gupeiite (Fe3Si) by HISS => total magnetic moment per atom 2.11 μB per atom [measured: saturation moment per atom = 1.2 μB (DO3, extrapolated to 0 K)]
zinc-blende GaSb (F-43m), +1% biaxial strain in the (001) plane by r2SCAN => mean atomic volume 29.1 Å^3/atom
CdSe (Fm-3m), +2% biaxial strain in the (001) plane by HSE12 (remark: without LO-TO splitting) => highest phonon wavenumber at q = 0 (without LO–TO splitting) 110 cm⁻¹ [measured: unstrained CdSe (wurtzite, P63mc): zone-centre TO phonon = 166 cm⁻¹ (single crystal, A1)]
ordered Si0.5Sn0.5 (P63mc), -1% biaxial strain in the (0001) plane by MS-PBEl => mean atomic volume 27.1 Å^3/atom
K2PbHgCl6 (R3) by PET-MAD-S 1.6 (machine-learned potential) => mean atomic volume 30.9 Å^3/atom
MoN (P63/mmc), at 4.5 GPa by TPSS => calculated bandgap energy 0.00 eV [measured: MoN (hexagonal, ordered, P63mc) at ambient pressure: band gap = 0 eV (a metal, no gap)]
Co5Al3 (Im-3m) by r²SCAN+SOC => electronic density of states near the Fermi level (within about 0.4 eV) 0.386 states/eV per atom, maximum local spin moment 2.155 Bohr magnetons, maximum magnitude of the site-projected orbital moment 0.066 Bohr magnetons
NiCr2SnO6 (R3) by MACE-MPA-0 (machine-learned potential) (remark: without LO-TO splitting) => highest phonon wavenumber at q = 0 (without LO–TO splitting) 679 cm⁻¹
P2Se3 (P21/m) by vdW-DF3-opt1 (remark: doubtful: it includes the strain energy of another functional's geometry) => ΔHf 0.00 eV atom⁻¹
HgCd3ZnTe5 (R3m) by SOGGA => ΔHf -0.28 eV atom⁻¹
Ag3NiCu2Sn2 (Amm2) by r2SCAN => electronic density of states near the Fermi level (within about 0.2 eV) 0.386 states/eV per atom
BaRh2Sb (R-3m) by SG4 (remark: without LO-TO splitting) => highest phonon wavenumber at q = 0 (without LO–TO splitting) 219 cm⁻¹
HfZrGe2O8 (Cm) by PBEsol => mean atomic volume 12.3 Å^3/atom
Cu2TiSnO6 (Pmm2) by PBEsol (remark: not the ground state; doubtful: it includes the strain energy of another functional's geometry) => ΔHf -1.49 eV atom⁻¹
HfW4S10 (C2/m) by r²SCAN+rVV10 => frequency of the lowest Γ-point optical mode (negative values denote imaginary frequencies) 43.82 cm⁻¹
Ti5Al (Cmmm) by HISS => electronic density of states near the Fermi level (within about 0.2 eV) 0.776 states/eV per atom